WMnRu2 (Fm-3m), niobium replacing tungsten, site fraction 1/8
functional: DFT-r2SCAN
remark: doubtful: it includes the strain energy of another functional's geometry
energy of substitution: -0.8 eV

U2Ru2Sn (P4/mbm), lead replacing tin, site fraction 1/6
functional: LDA+SOC
remark: doubtful: it includes the strain energy of another functional's geometry
energy of substitution: 0.7 eV

Mo2GaC MAX phase, chlorine replacing carbon, site fraction 1/8
functional: PET-MAD-S 1.6 (machine-learned potential)
energy of substitution: 2.3 eV

In8N3As5 (Pmm2), silicon replacing arsenic (site 1 of 3), site fraction 1/10
functional: vdW-DF2
remark: doubtful: it includes the strain energy of another functional's geometry
energy of substitution: 1.2 eV

Nb3Co8Pt (P3m1), Mo substituting for Nb (next to 12 Co, 1 Nb and 3 Pt), 1 in 9
functional: DFT-PBEsol
remark: not the ground state
energy of substitution: 0.9 eV

Nb5Si3 (Fmmm), hafnium replacing niobium (4-fold site), site fraction 1/20
functional: DFT-PBEsol
energy of substitution: -0.1 eV

Ta3MoZn8 (P3m1), copper replacing zinc (site 1 of 4), site fraction 1/24
functional: DFT-HSE06
energy of substitution: 0.3 eV

Cu3In (P6_3/mmc), tin replacing indium, site fraction 1/6
functional: SG4
energy of substitution: -0.2 eV

Na4MgSi2Se6 (C2), antimony replacing silicon, site fraction 1/4
functional: DFT-HSE06
remark: doubtful: it includes the strain energy of another functional's geometry
energy of substitution: 2.4 eV

tetragonal BaO2, zirconium replacing barium, site fraction 1/16
functional: DFT-HSE06
remark: doubtful: the cells may differ in a second way, such as a distortion that only some of them made, so their differences needn't come from the stated change
energy of substitution: -1.9 eV

6H-BaRuO3, copper replacing ruthenium (site 2 of 2), site fraction 1/6
functional: DFT-HSE06
remark: doubtful: the cells may be in different spin or electronic states, so their differences needn't come from the stated change
energy of substitution: -1.6 eV

Hf2TiO6 (P4_2/mnm), antimony replacing titanium, site fraction 1/4
functional: DFT-r2SCAN
remark: doubtful
energy of substitution: 6.7 eV